* monoclinic ZrO2, Cl atom occupying an O lattice site adjacent to the F interstitial, charge -1, spin 1/2, on the O site with 3 Zr at a mean 2.09 Å, about C1 symmetry, nucleus: Zr with 7 O at 2.05 to 2.28 Å, 5.63 Å from the atom with the most spin: r2SCAN on HSE06 geometries (remark: hardly checked against measurements for such a metal; much of the isotropic part may be the PAW potential's error; the isotropic part is numerically unsure by about 3 MHz; the orbital term is left out, and may be large; the isotropic part lacks core polarization; in a test radical the isotropic part was over 25% off the all-electron value) a_iso(⁹¹Zr) -4.16 MHz
* amorphous Si3N4 with 4.3 NH2 and 4.3 NH per nm², etch step (*N)2Si(OH)2 + H2O(g) → (*N)Si(OH)3 + *NH (H2O breaking the Si-N back bond, with a neighbouring group of the surface as the proton's relay; once the site has reacted with 1 H2O), at the Si that starts bonded to O at 1.63, O at 1.66, N at 1.75 and N at 1.79 Å, whose 1.75 Å bond breaks, 1.16 nm² cell: r2SCAN+rVV10 (remark: its edge-sharing tetrahedra may be unusually reactive; one patch of a glass that a learned potential made; one site of one small amorphous model; the product has a lower form; the surface is metastable, as it has a lower form) vacuum-aligned highest occupied level of the product slab, free of gaseous products -5.29 eV, slab LUMO energy vs. vacuum after reaction, with any gas-phase product removed -1.06 eV, Δμ per cell along the outward normal (final minus initial surface, any gaseous product removed) -0.20 e Å
* monoclinic Ga2O3, Li atom occupying a Ga lattice site adjacent to a Ti atom occupying a Ga lattice site, charge +1, spin 1, on the Ga site with 4 O at a mean 1.84 Å and the Ga site with 6 O at a mean 2.00 Å, about C1 symmetry, nucleus: O with 3 Ga at 1.85 to 2.01 Å, 2.48 Å from the atom with the most spin: r2SCAN on HSE06 geometries (remark: in a test radical the isotropic part was over 25% off the all-electron value) ¹⁷O hyperfine coupling (A_xx + A_yy + A_zz)/3 -21.2 MHz, ¹⁷O dipolar hyperfine coupling T (A∥ = a_iso + 2T) -14.7 MHz
* a bilayer of GaSe-type Ga2SeTe (Se-Ga-Ga-Te from the bottom) on SnSe2 in AbC CaaC stacking, sites lettered from the bottom, anions in capitals, strained to a common lattice: HSE06-D3(BJ) on r2SCAN+rVV10 geometries (remark: not checked against measurements) electrostatic potential difference (vacuum above minus vacuum below) 356.8 mV
* hydroxylated bixbyite In2O3(111), with 3.4 bridging OH per nm², F atom (in C2F3O2; bonded to C; one of 3 alike) of the adsorbed product of the step OH* + CF3COOH → O2CCF3* + H2O, coverage 0.56 per nm²: PBEsol ΔSCF on r2SCAN+rVV10 geometries (remark: its lab check passed, but had no case like this; the product may have lower forms) F 1s binding energy (referenced to the vacuum level of the adsorbate-free surface, calibrated to one measured line) 692.85 eV
* a shorted capacitor of tetragonal (P4mm) PbZr0.5Ti0.5O3 (001) between TiN(001) electrodes, 17 cation planes thick, ending in (Zr,Ti)O2, ordered alloy, rock-salt TiN strained to fit the film, abrupt single-domain model, planes counted from the interface that the polarization points away from: r2SCAN+rVV10 (remark: not checked against measurements; the electrode is strained by up to 5.5%) average Bader charge of the cations in cation plane 1 2.43 e, average Bader charge of the cations in cation plane 2 1.41 e, average Bader charge of the cations in cation plane 3 2.46 e, average Bader charge of the cations in cation plane 4 1.40 e, average Bader charge of the cations in cation plane 5 2.46 e, average Bader charge of the cations in cation plane 6 1.40 e
* a-Ga-Zn-O (cation ratio Ga:Zn = 1:2), O atom (bonded to 1 Ga and 2 Zn; to 1 Ga and 3 Zn without the defect; 2.11 Å from the defect) at an O vacancy (charge +2; the missing O was bonded to 1 Ga and 3 Zn; nearest metals Zn at 2.1 Å, Ga at 2.3 Å, Zn at 2.5 Å, Zn at 2.7 Å and Zn at 2.9 Å): HSE06 on r2SCAN geometries (remark: such values missed their lab check; a learned potential made the glass; includes a lasting rearrangement of the glass; the sign means little, as η is near 1) ¹⁷O quadrupole coupling constant (C_Q) -3.57 MHz
* polar tetragonal (P4mm) BaTiO3(001) slab between the (001) faces of two short-circuited chromium electrodes, 16 cation planes thick, ending in TiO2 below and BaO above, bcc Cr strained to fit the film, abrupt single-domain model, polarized away from the top interface, reached by spontaneous reversal from the opposite polarity: RPBE on r2SCAN+rVV10 geometries (remark: the same calculation in HSE06 missed its lab check; carriers spilled into the film in r2SCAN+rVV10, so barriers and fields reflect a pinned band edge, not the interface; electrons in the film probably pin an interface's barrier) n-type Schottky barrier with polarisation pointing away from the interface -0.50 eV, electron barrier Φ_e at the interface with positive bound polarization charge 0.02 eV, p-type SBH (polarization away from the interface) 2.41 eV, p-type Schottky barrier with polarisation pointing towards the interface 1.90 eV
* sublimation 1/2 Pb2(hmds)2(OiPr)2(s) → PbC9H25NOSi2(g), molecular crystal, space group P-1, 1 formula unit per primitive cell: PBE0-D4//rev-vdW-DF2 (remark: the same calculation in rev-vdW-DF2 missed its lab check on differences between like compounds) static sublimation energy without vibrational contributions 156.6 kJ/mol, Δ_subH at 298 K 153.1 kJ/mol
* one-electron reduction of [WF5(OH)] to [WF5(H2O)] in water with uptake of one H⁺: r2SCAN-D4/SMD//B3LYP-D4 with no outer waters (remark: the same calculation in ωB97M-V/SMD missed its lab check; the method's mean absolute error on like measurements is 0.26 V) standard reduction potential vs. SHE -0.35 V
* layered hexagonal (held flat) ZnO with Sn on 4.17% of the cation sites and compensating vacancies on 4.17% of the cation sites, stress-free, one quasi-random Zn44Sn2O48 cell: r2SCAN+rVV10 (remark: not checked against measurements) a lattice parameter 3.417 Å, lattice parameter c 4.474 Å
* amorphous In-Ga oxide (In:Ga = 3:1), In atom (bonded to 6 O; 3.92 Å from the defect) at an O vacancy (charge +2; the missing O was bonded to 4 In; nearest metals In at 2.5 Å, In at 2.6 Å, In at 2.7 Å, In at 2.8 Å and Ga at 2.9 Å): r²SCAN (remark: such values missed their lab check, which had only other elements; a learned potential made the glass) ¹¹⁵In C_Q 159 MHz, asymmetry η_Q of the quadrupole coupling tensor 0.76